Computed values

Task: estimate the r²SCAN result for Σ5 (210)[001] symmetric tilt grain-boundary diffusion of interstitial O in CsCl-type RuAl (remark: not checked against measurements).
Answer: defect segregation energy, E_seg, from the RuAl bulk to the boundary (negative for attraction) -0.73 eV